Computed values

formula, system, theory, remark, result
"non-polar orthorhombic (Pbcn) HfO2 with Ce on 12.5% of the cation sites, with the dopants filling adjacent cation planes in turn, normal to the polar phase's c axis", "stress-free, Hf28Ce4O64 cell", GGA-PBEsol, not checked against measurements, calculated energy gap (counting any defect levels) 2.2 eV
polar orthorhombic (Pca21) HfO2 with La on 6.25% of the cation sites and Nb on 6.25% of the cation sites, "stress-free, one quasi-random Hf28La2Nb2O64 cell, single domain, axis 1 the long one and 3 along the polarization as counted from fluorite", HSE, not checked against measurements, C11 321 GPa; C22 398 GPa; C33 387 GPa; C23 130 GPa; C13 93 GPa; C12 126 GPa
the gas-phase dissociative electron attachment e⁻ + Mo(C4H6)(CO) → Mo(C4H6)⁻ + CO, ligand: butadiene, ωB97M-V//ωB97X-D3(BJ), not checked against measurements; a ground state's spin is unsure, reaction threshold energy from thermochemistry at 0 K 1.35 eV
interstitial H near the interface of SiO2 on GaN(1-100), "5.7 Å into the GaN from interface 1, bonded to 1 Ga + 1 N at charge +1, bonded to 3 Ga at charge -1", HSE, "one site in one model; a metastable level; the H stays a proton, with its electrons on the stack's own atoms; this method missed its lab check", "(0/-1) charge transition level above the VBM of GaN 2.18 eV; trap level (0/-1) below EC of GaN 1.03 eV; ε(0/-1) − E_VBM, a-SiO2 3.07 eV; separation between the amorphous SiO2 conduction-band edge and the 0/-1 trap level, EC − Et 4.40 eV"
the reaction Rh(CH2CHCH2)3* → Rh(CH2CHCH2)2* + CH2CHCH2* on Rh(111), -, harmonic transition-state theory on optB88-vdW//rev-vdW-DF2, the same calculation in rev-vdW-DF2 missed its lab check on barriers; it probably has a faster way to split; the saddle is mainly another motion than the bond's breaking, "log10 of the forward rate constant in s⁻¹ at 200 °C 8.5; log10 of the forward rate constant in s⁻¹ at 300 °C 9.3; log10 of the forward rate constant in s⁻¹ at 400 °C 9.8; log10 kb (s⁻¹ per site, unit coverages) at 300 °C -13.1; log₁₀ of the surface reaction probability per collision from the gas phase at 300 °C 0.0"
adatom-bearing Cu(111), "reaction Cu(HCOO)* + HCOOH(g) → Cu(HCOO)2* + 0.5 H2(g) at the added Cu atom (originally bonded to 3 Cu), 1.37 nm² surface cell", r2SCAN+rVV10, not checked against measurements; a state may be metastable, reaction energy of ligand uptake -0.89 eV
bare TiN(100) compared with a-Si3N4 terminated by 4.3 NH2 and 4.3 NH groups per nm², "initial uptake of RuO4 after the inhibitor trimethoxy(propyl)silane (100 Pa; a full layer wherever it stays), gas-phase precursor at a pressure of 10 Pa", transition-state theory on rev-vdW-DF2//r2SCAN+rVV10 (no better than guessing on published processes), "this method missed its lab check on sticking probabilities; first steps on ideal surfaces, not a film's selectivity; one patch of a glass that a learned potential made; the limits are for a further step that takes 1 s or no time; the slab has a lower form; this approach missed its lab check on selectivity", lower limit of log10(uptake rate on TiN(100) / uptake rate on Si3N4) at 350 °C 7.8; upper bound of the log10 uptake-rate ratio of TiN(100) to Si3N4 at 350 °C 10.1
amorphous ternary oxide containing indium and gallium in a mole ratio of 2 to 1, hydroxyl's O at interstitial H (charge -1; with two electrons trapped on metals), HSE06 ΔSCF on r2SCAN geometries, "a learned potential made the glass; without the cell's charged background, about 0.2 eV higher per unit of positive charge; some sites may ionize in a larger cell; some sites aren't minima in HSE06; some sites include a lasting rearrangement of the glass; most sites are probably less stable than at charge +1", "ΔEB(O 1s) relative to the O average in the defect-free film (mean of 8 sites) 1.16 eV; XPS binding-energy shift of O 1s from the oxygen average in the defect-free film (lowest value among 8 sites) 0.15 eV; O 1s chemical shift with respect to the average O 1s binding energy in the defect-free film, highest of 8 sites 2.10 eV"
amorphous phase of In-Ga-Zn-O with 2:1:1 cation stoichiometry, "Ga atom (bonded to 4 O; 3.55 Å from the defect) at an O vacancy holding one H (charge +1; as H on metal; the missing O was bonded to 2 In and 1 Ga; nearest metals In at 2.1 Å, In at 2.1 Å, Ga at 2.8 Å, Zn at 3.7 Å and Ga at 3.9 Å)", r²SCAN, "not checked against measurements; a learned potential made the glass; includes a lasting rearrangement of the glass; without the cell's charged background, about 0.2 eV higher per unit of positive charge; with the core hole its sign may differ", initial-state chemical shift of the Ga 1s binding energy from its mean in the defect-free film 0.01 eV; initial-state Ga 1s core-level binding energy shift relative to the same atom in the defect-free structure 0.12 eV
Cu substituting for Sc at the coincidence interface of Al3Sc(111) with N-terminated TiN(111), "one solute atom per 0.87 nm², matched at 1:4 surface cells, rotated by 0°, TiN strained by -3.4% and -3.4%", RPBE, "not checked against measurements; an idealized interface, with no sites tried inside the TiN", "lowest segregation energy, referenced to a substitutional site in bulk Al3Sc (negative values favour segregation) -0.38 eV"
gaseous Ta(NtBu)(NEt2)3, name: (tert-butylimido)tris(diethylamido)tantalum (TBTDET), r2SCAN-D4//ωB97X-D3(BJ), not checked against measurements; the ion is at best metastable, electron affinity E(optimized neutral) − E(optimized anion) -0.34 eV; anion vertical detachment energy 0.64 eV
amorphous ternary oxide containing indium and zinc in a mole ratio of 1 to 3, "O atom (bonded to 1 In and 3 Zn; 3.18 Å from the defect) at interstitial H (charge +1; as a hydroxyl; nearest metals Zn at 2.2 Å, Zn at 2.3 Å, In at 2.7 Å, In at 2.8 Å and Zn at 2.9 Å)", LAK on r2SCAN geometries, such values missed their lab check; a learned potential made the glass, ¹⁷O quadrupolar coupling constant C_Q 1.85 MHz
5-cation-layer free-standing (111) slab of cubic P-43m HfO2, "at +1.5% biaxial strain, bare, held to its symmetry", r2SCAN+rVV10, the same calculation in HSE06 missed its lab check; keeps its phase only while its symmetry is held; the k-mesh can miss a band edge, bulk-based ionization potential (IP) of the positive polar face 7.59 eV; ionization energy (IE) from the bulk VBM at the face with negative polarization charge 7.54 eV
gas-phase EI fragmentation pathway GeBr2I2 + e⁻ → GeBrI2 + Br⁺ + 2e⁻, -, PBE0-D3(BJ)//ωB97X-D3(BJ), not checked against measurements, reaction threshold energy from thermochemistry at 0 K 14.68 eV
zinc blende GaN with Nd on 8.33% of the cation sites, "stress-free, one quasi-random Ga44Nd4N48 cell", GGA-PBEsol, not checked against measurements, a 4.573 Å
gas-phase reaction AlH2Me → AlH + CH4, -, transition-state theory on ωB97M(2)//PBE0-D3(BJ), not checked against measurements, lg(k∞/s⁻¹) at T = 200 °C -21.6; lg(k∞/s⁻¹) at T = 300 °C -15.3; lg(k∞/s⁻¹) at T = 400 °C -10.9